Simulation summary

- MgZnSn2As4 (I-4): WC E_form -0.21 eV per atom
- Na2ZnSnSeS3 (Cm): MS-B86bl (remark: doubtful: it includes the strain energy of another functional's geometry) E_form -0.75 eV per atom
- NbTa2W3 (P2/m): MACE-MPA-0 (machine-learned potential) E_form -0.06 eV per atom
- Hf2Ir6C (Fm-3m): OFR2 (remark: doubtful: it includes the strain energy of another functional's geometry) E_form -0.67 eV per atom